Crystal	Space group	System	Method	non-dissociative NH3 adsorption energy with the r2SCAN functional [eV]
HfTiC2	R-3m	(10-14) surface	r²SCAN	-0.91
TaHf3C4	Pm-3m, #221	(100) face	r²SCAN	-0.85
HfCoSn	F-43m	(100) surface	r²SCAN	-1.04
CuBaP	P6_3/mmc, #194	(10-12) face	r²SCAN	-0.76
TiLaS3	Pnma, #62	(001) face	r²SCAN	-0.93
Sn3Sc	Cmcm, #63	(010) face	r²SCAN	-0.18
Np2P2H	Ibam, #72	(010) face	r²SCAN	-0.79
Ga2Y10TeS7	Pm, #6	(301) face	r²SCAN	-1.01
GaGd4Te3	P2/c, #13	(10-1) face	r²SCAN	-1.03
ScZrBi2	R-3m	(01-18) surface	r²SCAN	-1.36
InZrCo2	Fm-3m, #225	(110) face	r²SCAN	-1.16
Yb2Sr3As3	P6_3/mcm, #193	(0001) face	r²SCAN	-0.92
AlAu2ThSi	P4/nmm, #129	(103) face	r²SCAN	-1.13
HoNi4In	P63mc	(10-10) surface	r²SCAN	-1.13
CuAu-I AlGaAs2	-	(112) face	r²SCAN	-1.58
UCo2AsN	Cmcm	(112) surface	r²SCAN	-0.95
Al2Ga4Cu6Hf	Immm, #71	(010) face	r²SCAN	-1.34
SrBaGe	Pnma, #62	(001) face	r²SCAN	-0.69
In2Cu9Sr	P4/mbm, #127	(001) face	r²SCAN	-1.00
CaYGa2As3	P3m1	(11-20) surface	r²SCAN	-1.18
Ba4GeO3	P2_1/m, #11	(101) face	r²SCAN	-0.55
TiSrN2	P4/nmm, #129	(001) face	r²SCAN	-0.60
InNi4Y	Cmmm, #65	(010) face	r²SCAN	-0.75